an anatase-type TiO2–GeO2 superlattice with (100) stacking (period of 2 + 2 cation planes, relaxed to zero stress) was studied in DFT-LDA (remark: not checked against measurements), where its energy relative to 0.5 anatase TiO2 + 0.5 rutile GeO2 equals 162.7 meV per formula unit.